Calculated properties

Task: estimate the DFT (PBEsol) result for Cd3AuP6 (P-1).
Answer: density of states within about 0.4 eV of the Fermi level 0.268 states/eV per atom

Q: What does DFT (PBE) give for a Li dopant on a Ni site (site 2 of 5) in IrPd2Ni5Si8 (Pm, monoclinic) (10% Li substitution)?
A: The density of states within about 0.4 eV of the Fermi level is 0.320 states/eV per atom.

Task: estimate the revPBE result for the (1 1 0) surface of NiSi2 (Fm-3m, cubic) (film thickness 15.2 Å).
Answer: density of states within about 0.2 eV of the Fermi level 0.274 states/eV per atom

Q: What does PET-OMat-S (machine-learned potential) give for Pt3Si2 (Cmcm)?
A: The elastic Debye temperature is 304.1 K.